* Mg22SnTe24 (space group Pmm2): DFT (r2SCAN) E_f -0.99 eV/atom